Calculated properties

Calculations on the reaction Si(nPr)(OMe)3 → Si(nPr)(OMe)2* + OMe* (Si(nPr)(OMe)3 = trimethoxy(propyl)silane) on native oxide of Co metal (wurtzite CoO(0001) model, 5.7 bridging OH groups per nm²) (supercell area of 1.40 nm²) with HSE06-D3(BJ)//r2SCAN+rVV10 (remark: not checked against measurements) yield a reaction energy (from the separated reactants to the adsorbed products, with the surface annealed) of -2.14 eV.

Calculations on the reaction Ru(tmm)(CO)3 → Ru(tmm)(CO)2* + CO (Ru(tmm)(CO)3 = tricarbonyl(trimethylenemethane)ruthenium) at a full inhibitor layer of octylphosphonic acid (bound by OctPO3H2 + OH* → PC8H18O3* + H2O; 4.1 per nm²) on amorphous SiO2 with 4.1 OH per nm² (1.45 nm² cell) with ωB97M-V//r2SCAN+rVV10 (remark: not checked against measurements; from a constrained structure, not a true saddle; one patch of a glass that a learned potential made; the slab has a lower form) yield a transition-state energy (relative to the separated reactants) of 5.35 eV, an activation barrier (from the adsorbed state) of 6.01 eV and a shift of the transition-state energy by the inhibitor (inhibited less uninhibited surface, each at its best site) of 4.51 eV.

With r2SCAN+rVV10, we obtain for Mo(CO)6 adsorbed on aminated m-HfO₂(001) with 3.8 bridging NH₂/nm² and 3.8 bridging OH/nm² (supercell area of 1.06 nm²) (remark: not checked against measurements; the slab has a lower form) a molecular adsorption energy (negative if bound) of -0.64 eV.

With optB88-vdW//r2SCAN+rVV10, we obtain for the reaction HfCp(NMe2)3 → Hf(C5H5)(NMe2)2* + NMe2* (HfCp(NMe2)3 = (cyclopentadienyl)tris(dimethylamido)hafnium) at a full inhibitor layer of 1-octanethiol (bound by OctSH → C8H17S* + ½ H2; 5.7 per nm²) on bare Ru(0001) surface (supercell area of 1.57 nm²) (remark: not checked against measurements; a structure isn't fully relaxed; a surface atom is drawn up, over an unknown barrier; from a constrained structure, not a true saddle; the inhibitors move aside, over an unknown barrier) a transition-state energy (relative to the separated reactants) of 7.11 eV, an activation barrier (from the adsorbed state) of 7.83 eV and a shift of the transition-state energy by the inhibitor (inhibited less uninhibited surface, each at its best site) of 8.82 eV.

Calculations on the reaction Ru(cymene)(chd·H)* + H2 → RuH(cymene)* + chd·H2 on β-Si3N4(0001) with 6.0 OH and 6.0 NH per nm², carrying the product of O-H* + Ru(cymene)(chd) → O-Ru(cymene)(chd·H)* (supercell area of 1.50 nm²) with optB88-vdW//r2SCAN+rVV10 (remark: not checked against measurements; a lower path may exist; the saddle may be that of another motion; the slab has a lower form) yield an activation barrier (from the adsorbed state) of 0.66 eV and a transition-state energy (relative to the separated reactants) of 0.53 eV.

Calculations on the reaction [C6H5O]* + HfCl4 → Cl* + [C6H5O]HfCl3 at a full inhibitor layer of phenol (bound by phenol → C6H5O* + ½ H2; 4.7 per nm²) on bare Cu(111) (1.48 nm² cell, gas at 10 Pa) with transition-state theory on optB88-vdW//r2SCAN+rVV10 (remark: not checked against measurements; a lower path may exist; from a constrained structure, not a true saddle; the top may be a constrained point on the way into the layer; with estimated vibrations) yield a Arrhenius activation energy of the reaction from the adsorbed state (250 °C) of 1.00 eV, a log10 of the rate constant of the reaction from the adsorbed state in s⁻¹ (250 °C) of 3.5, a log10 of the reverse rate constant in s⁻¹ (250 °C) of -2.7 and a log10 of the reaction probability per collision (250 °C) of -9.0.

Calculations on the reaction [C6H5N]H* + Ta(NMe2)5 → [C6H5N]Ta(NMe2)4* + HNMe2 (Ta(NMe2)5 = pentakis(dimethylamido)tantalum) at a full inhibitor layer of aniline (bound by aniline → C6H6N* + ½ H2; 2.7 per nm²) on bare W(110) surface (1.48 nm² surface unit cell, gas-phase pressure of 10 Pa) with transition-state theory on rev-vdW-DF2//r2SCAN+rVV10 (remark: not checked against measurements; with estimated vibrations) yield a Arrhenius activation energy of the reaction from the adsorbed state (250 °C) of 1.78 eV, a log10 of the rate constant of the reaction from the adsorbed state in s⁻¹ (250 °C) of -7.5, a log10 of the reverse rate constant in s⁻¹ (250 °C) of 7.9 and a log10 of the reaction probability per collision (250 °C) of -19.7.

Calculations on the reaction C4H9S* → C4H9* + S* at a full inhibitor layer of butanethiol (bound by BuSH → C4H9S* + ½ H2; 5.4 per nm²) on bare Pt(111) surface (supercell area of 1.67 nm²) with transition-state theory on r2SCAN+rVV10 (remark: this method missed its lab check on layers' densities and losses; the products may lie far above their lowest places; the reference surface relaxed to a lower form; with estimated vibrations) yield a log10 of the reverse rate constant in s⁻¹ (250 °C) of 6.2.

Calculations on the reaction Ru(tmm)(CO)3 → Ru(tmm)(CO)2* + CO* (Ru(tmm)(CO)3 = tricarbonyl(trimethylenemethane)ruthenium) at a full inhibitor layer of (dimethylamino)trimethylsilane (bound by SiMe3(NMe2) → SiC3H9* + C2H6N*; 1.1 per nm²), less one molecule per cell, on Mo(110) with a (2×1) array of threefold-coordinated O adatoms at a coverage of 0.5 ML (supercell area of 1.82 nm²) with optB88-vdW//r2SCAN+rVV10 (remark: not checked against measurements) yield a transition-state energy (relative to the separated reactants) of -0.65 eV, a shift of the transition-state energy by the inhibitor (inhibited less uninhibited surface, each at its best site) of -0.25 eV and a reaction energy (from the separated reactants to the adsorbed products) of -0.92 eV.

Calculations on the reaction [C6H13S]* + Mo(CO)6 → [C6H13S]Mo(CO)5* + CO at a full inhibitor layer of hexanethiol (bound by HexSH → C6H13S* + ½ H2; 5.6 per nm²) on clean TiN(100) (supercell area of 1.78 nm²) with rev-vdW-DF2//r2SCAN+rVV10 (remark: not checked against measurements; from a constrained structure, not a true saddle; its electronic state is in doubt) yield an activation barrier (from the adsorbed state) of 6.18 eV.

Calculations on tetraisopropoxohafnium adsorbed on bare Co(0001) surface (1.47 nm² surface unit cell, gas-phase pressure of 10 Pa) with transition-state theory on r2SCAN+rVV10 yield a log10 of the equilibrium fractional coverage by the intact molecule, ignoring reactions (250 °C) of 0.0.

Calculations on the reaction Ru(tmm)(CO)3 → RuC7H6O3* (in which the surface's O-H bond parts; Ru(tmm)(CO)3 = tricarbonyl(trimethylenemethane)ruthenium) at a full inhibitor layer of aniline (bound by aniline + OH* → C6H6N* + H2O; 3.3 per nm²) on hydroxylated (0001) surface of hexagonal La₂O₃ with 10.0 OH groups per nm² (1.20 nm² surface unit cell, gas-phase pressure of 10 Pa) with transition-state theory on rev-vdW-DF2//r2SCAN+rVV10 (remark: not checked against measurements; includes a rearrangement of the surface; other bonds change too; the inhibitors move aside, over an unknown barrier; the slab has a lower form; the surface has many forms, and lower ones may exist; with estimated vibrations) yield a log10 of the reverse rate constant in s⁻¹ (250 °C) of -2.5.

Calculations on the reaction O-H* + Ru(EtCp)2 → O-Ru(EtCp)* + EtCpH (Ru(EtCp)2 = bis(ethylcyclopentadienyl)ruthenium) at a full inhibitor layer of (dimethylamino)trimethylsilane (bound by SiMe3(NMe2) + H* → SiC3H9* + C2H7N; 2.3 per nm²), less one molecule per cell, on hydroxylated rutile SnO2(110), with 4.7 terminal OH and 4.7 bridging OH per nm² (1.29 nm² cell, gas at 10 Pa) with transition-state theory on rev-vdW-DF2//r2SCAN+rVV10 (remark: not checked against measurements; from a constrained structure, not a true saddle; sensitive to the slab's thickness; with estimated vibrations) yield a log10 of the reverse rate constant in s⁻¹ (250 °C) of 3.5 and a log10 of the forward rate per site in s⁻¹, ignoring the reverse reaction (250 °C) of -13.9.

Calculations on the reaction Ru(dmbd)(CO)2* + H2 → Ru(dmbd)(CO)(H2)* + CO on amorphous MoO3 with 4.1 OH per nm² (a model of molybdenum's native oxide), carrying the product of Ru(dmbd)(CO)3 → Ru(dmbd)(CO)2* + CO (1.46 nm² surface unit cell, gas-phase pressure of 10 Pa) with transition-state theory on HSE06-D3(BJ)//r2SCAN+rVV10 (remark: not checked against measurements; from a constrained structure, not a true saddle; its electronic state is in doubt; one patch of a glass that a learned potential made; the precursor's own reaction is doubtful; with estimated vibrations) yield a log10 of the rate constant of the reaction from the adsorbed state in s⁻¹ (250 °C) of 2.3.

Calculations on the reaction pyridine → C5H4N* + H* (by C-H scission, with the H going to the surface's N) on uncovered cubic TaN(100) in a distorted form (1.54 nm² surface unit cell, gas-phase pressure of 10 Pa) with transition-state theory on optB88-vdW//r2SCAN+rVV10 (remark: r2SCAN+rVV10 missed its lab check on sticking probabilities; a structure isn't fully relaxed; its electronic state is in doubt; the ideal slab's distortion is peculiar to this cell; with estimated vibrations) yield a log10 of the rate constant of the reaction from the adsorbed state in s⁻¹ (250 °C) of -2.2.